ωB97X-D3(BJ) predicts that the transition state of the gas-phase abstraction Rh(EtCp)(CO)2 + OH → Rh(cyclo[C(CH2CH2)CHCHCHCH])(CO)2 + H2O (on the doublet potential energy surface) has a magnitude of the imaginary wavenumber of 1147 cm⁻¹, a Hirshfeld fragment charge (first reactant) of 0.16 e and a sum of atomic spin populations over the first reactant of 0.40.
ωB97X-D3(BJ) gives the gas-phase transition state for the protolysis AlH(CH₃)₂ + CH₃CH(CH₃)OH → AlH(CH₃CH(CH₃)O)(CH₃) + CH₄ (on the singlet potential energy surface) a magnitude of the imaginary wavenumber of 1319 cm⁻¹, a r(Al–H) for the extra bond linking the two reactants of 1.80 angstrom, a bond order (Mayer) of the additional Al···H bonding interaction between the reactants of 0.14 and a Hirshfeld fragment charge (first reactant) of -0.04 e.
ωB97X-D3(BJ) gives the transition state of the gas-phase addition WO2Cl2 + HBr → WO(OH)BrCl2 (singlet path) a magnitude of the imaginary wavenumber of 1158 cm⁻¹ and a Hirshfeld fragment charge (first reactant) of 0.10 e.
B3LYP-D4/C-PCM gives the WO₃ model cluster WO₂(OH)-OWO₂OH at the third transition state of its tungsten–oxygen bond cleavage by H₂SO₄ in aqueous medium (3 further explicit waters, etchant at 1 mol/L, its parts already together, a path on which the metal first binds the new group; at this point: W-O breaks) a magnitude of the imaginary wavenumber of 52 cm⁻¹.
ωB97X-D3(BJ) predicts that the transition state of the gas-phase protolysis ReF6 + N2H4 → Re(NH2NH)F5 + HF (doublet path) has a magnitude of the imaginary wavenumber of 940 cm⁻¹, a Hirshfeld fragment charge (first reactant) of -0.55 e and a sum of atomic spin populations over the first reactant of 1.00.
ωB97X-D3(BJ) gives the TS of the protolysis TaI₅(g) + HN(CH₃)₂(g) → Ta(N(CH₃)₂)I4(g) + HI(g) (step 1 of the 2-step path with 2S+1 = 1) a magnitude of the imaginary wavenumber of 51 cm⁻¹ and a Hirshfeld fragment charge (first reactant) of -0.15 e.
ωB97X-D3(BJ) gives the transition state of the gas-phase protolysis MoH2Cp2 + CH3CH(CH3)OH → MoH(CH3CH(CH3)O)Cp2 + H2 (on the singlet potential energy surface) a magnitude of the imaginary wavenumber of 1228 cm⁻¹, a r(Mo–H) for the extra bond linking the two reactants of 2.42 angstrom, a bond order (Mayer) of the additional Mo···H bonding interaction between the reactants of 0.14 and a Hirshfeld fragment charge (first reactant) of 0.32 e.
ωB97X-D3(BJ) predicts that the transition state of the gas-phase protolysis TiI4 + HBr → TiBrI3 + HI (singlet path) has a magnitude of the imaginary wavenumber of 562 cm⁻¹ and a Hirshfeld fragment charge (first reactant) of 0.00 e.